{"formula": "dissociation of adsorbed AlH3(N(CH3)3) into adsorbed AlH2(N(CH3)3) and an adsorbed H atom on the (0001) surface of Ru", "xc": "rev-vdW-DF2", "remark": "this method missed its lab check; it probably has a faster way to split", "activation barrier from the adsorbed reactant [eV]": 0.10, "energy of the transition state relative to the gas-phase reactant [eV]": -4.06}
{"formula": "surface reaction CH2NH2_ads → CH2NH_ads + H_ads on single-crystal Mo(110)", "xc": "RPBE//rev-vdW-DF2", "activation barrier from the adsorbed reactant [eV]": 0.97}
{"formula": "the reaction SiH2OC(CF3)(CHC(CF3)(O))* → hfac* + SiH2* on Rh(211)", "case": "hfac: hexafluoroacetylacetonate", "xc": "r2SCAN+rVV10//rev-vdW-DF2", "remark": "the same calculation in rev-vdW-DF2 missed its lab check; the slab's lower magnetic state isn't used; further bonds break past the saddle", "activation barrier from the adsorbed reactant [eV]": 0.16}